We ran r2SCAN on N on Si's site next to interstitial Ni in diamond cubic Si [Fd-3m] (charge +1, Cs symmetry) (remark: the structure may be metastable in r2SCAN; further local modes may be missing) and found that its average N–Si bond length (3 bonds of the defect N, 64-site supercell, single k-point) is 1.925 Å and its total spin magnetic moment is 0 μ_B.